First-principles data

Al1 In1 P2 (space group P-4m2, #115), pressurized to 2 GPa; DFT-PBEsol; conduction-band effective mass: 0.33 mₑ
In2Al3P5 (space group R3m), on the lattice of Ga2Al3P5; DFT-PBEsol; conduction-band effective mass: 0.33 mₑ
Ag2 Bi1 Cs4 P1 (space group Amm2, #38); DFT-PBEsol (remark: doubtful: two programs disagree under PBEsol); conduction-band effective mass: 0.35 mₑ
Mo4SeTe7 (space group P3m1), -1.2% biaxial strain in the (0001) plane; rev-vdW-DF2 (remark: doubtful: two programs disagree under rev-vdW-DF2); conduction-band effective mass: 0.54 mₑ